First-principles data

DFT-PBEsol predicts that ordered Mg0.25Cd0.75Te (space group No. 38) (remark: doubtful) has a static permittivity of 10.6.

DFT-PBEsol gives vacancy-ordered double perovskite Cs2HfBr6 (space group Fm-3m) a static permittivity of 7.2.